DFT results

[PBEsol on rescaled r2SCAN geometries] Cu [Fm-3m], free-standing 1.14 nm thick (110) film, 9 atomic layers, 300 K, current along [1-10] (remark: not checked against measurements): ballistic-limit G/W (chemical potential shift Δμ = -0.2 eV) = 17.2 G₀/nm, ballistic-limit G/W (chemical potential shift Δμ = -0.1 eV) = 17.6 G₀/nm, ballistic-limit G/W (chemical potential shift Δμ = +0.1 eV) = 17.1 G₀/nm, ballistic-limit G/W (chemical potential shift Δμ = +0.2 eV) = 17.3 G₀/nm